CuPdF6 [P-1]; r2SCAN; C11: 52.8 GPa; C12: 28.4 GPa; C13: 41.4 GPa; C22: 52.2 GPa; C23: 42.2 GPa; C33: 109 GPa
Au2BaGeS2Te2 [C2, No. 5]; r2SCAN+rVV10; C46: -3.7 GPa
AuGe2Sr [Cmcm, No. 63]; r2SCAN; C11: 81.1 GPa; C12: 42.7 GPa; C13: 49.5 GPa; C22: 114 GPa; C23: 76.7 GPa; C33: 77.7 GPa
Li(NH3)B3H8 [Cc]; r2SCAN+rVV10; C11: 16.1 GPa; C12: 5.0 GPa; C13: 6.3 GPa; C22: 18.2 GPa; C23: 9.6 GPa; C33: 16.9 GPa